DFT results

rev-vdW-DF2 run on Al(hfac) adsorbed on Ru(0001), hfac: hexafluoroacetylacetonate finished: longest carbon-fluorine bond length in the adsorbate = 1.38 Å